First-principles data

FeTi2O2(PO4)2 (P21/c) / r²SCAN+U / bulk modulus K: 100 GPa
MnGa7Ta8F48 (P1) / PBE0 / mean atomic volume: 20.0 Å3/atom
Mg2Si5N8 (Cc) / HSE06 / theoretical band gap: 4.69 eV
Sr4Pd3Ge (Amm2) / r²SCAN / D_calc: 5.44 g/cm^3 / formation energy ΔE_cp relative to the most competing phases: 48 meV per atom / cohesive energy E_c: 3.53 eV/atom / Fermi-level density of states: 0.53 per eV per atom
V8C7 (P4332), selenium dissolved at low concentration / r²SCAN / enthalpy of solution of Se substituting for C: 3.66 eV / ΔH_sol(Se on C site) at saturation: 4.59 eV / relaxation volume of Se on the C site: 11.6 Å^3
MnPd6Sb (P4/mmm) / r²SCAN / maximum atomic magnetic moment μ_max: 4.27 μ_B / μ_0M_s: 0.00 T / abs((N_↑ − N_↓)/(N_↑ + N_↓)) at E_F: 0.00 % / energetic preference for ferromagnetism over the lowest-lying alternative ordering: -7 meV per magnetic atom
KZn4P3 (P4/mmm) / r²SCAN / theoretical band gap: 0.56 eV
chalcopyrite CuGaTe2 / r²SCAN+rVV10 / net spin moment: 0.00 μB per atom
Sc2CoGa8 (P4/mmm), interstitial hydrogen / r²SCAN / H-induced change in net cell magnetic moment (one atom added): 0.00 μ_B
NbNi15Si24 (P3m1), (10-11) face, no spin / r²SCAN / γ_surf: 1.59 J/m^2
YSc15Ta16O64 (C2) / HSE06 / theoretical band gap with SOC: 5.83 eV
Rb16Hg7PdF32 (P4/mmm) / r²SCAN0 / D_calc: 5.16 g/cm^3 / formation energy ΔE_cp relative to the most competing phases: 5 meV per atom
BeO (F-43m), (110) surface / r²SCAN / ionization potential (IP): 7.54 eV
Ba2HfO4 (I4/mmm) / r²SCAN / net spin moment: 0.00 μB per atom
L12 ZrAl3 (Pm-3m), (221) surface / r²SCAN / workfunction: 4.13 eV [experiment: ZrAl3 (phase not stated): work function 3.31 eV (1400 K, approximate)]
CdGaSbS (R3m) / r²SCAN+rVV10 / bulk modulus K: 58 GPa